Calculations on MgAg2SiS4 (space group P-42m) with r²SCAN yield an elastic Debye temperature of 267.3 K.